First-principles data

Crystal; Symmetry; Method; Result
Zr3PdPt2Al3; P-62m; r²SCAN; "Bader volume averaged over Zr sites 13.9 Å³; Bader volume averaged over Pd sites 29.3 Å³; Bader volume averaged over Pt sites 29.7 Å³; Bader volume averaged over Al sites 9.7 Å³"
YCoZn; C2/m; r²SCAN; "Co–Co nearest-neighbor distance 2.31 angstrom; minimum Co–Zn interatomic distance 2.52 angstrom; minimum Y–Co interatomic distance 2.91 angstrom"